{"formula": "Ag2Pd5Sc", "case": "(100)-oriented slab, ~8 Å thick ({110} of the parent tetragonal lattice)", "xc": "r2SCAN", "density of states N(E) averaged over approximately EF ± 0.2 eV [states/eV per atom]": 0.469}
{"formula": "monoclinic AgAsO3", "sg": "No. 12", "case": "(110) slab, 8.2 Å slab", "xc": "HISS", "IP [eV]": 7.40}